First-principles data

[r2SCAN] La2GeSi (space group Amm2): V_zz(Ge) = -9.23 ×10²¹ V/m², asymmetry parameter of the electric field gradient at Ge = 0.61, absolute value of eQV_zz/h at the germanium nucleus = 43.8 MHz, position of the highest-frequency peak in the germanium NQR spectrum = 7.07 MHz, V_zz(Si) = -3.80 ×10²¹ V/m², asymmetry parameter of the electric field gradient at Si = 0.65
[r2SCAN+rVV10] Bi2MoO4(TeO3)2 (space group C2/c): hole effective mass at 11° from [101̄] = 1.6 mₑ, hole effective mass at 13° from [101] = 2.0 mₑ, m_h* (∥ b) = 4.0 mₑ
[r2SCAN+U shifted to the HSE06 gap] tetragonal BaCu₄O₁₇P₄V (space group P42₁2): ordinary refractive index at 589 nm = 1.86, n_c(589 nm) = 1.85
[r2SCAN+rVV10] monoclinic Au₄Ba₃Sb₂ (space group C2/m): density of states at the Fermi level = 0.25 per eV per atom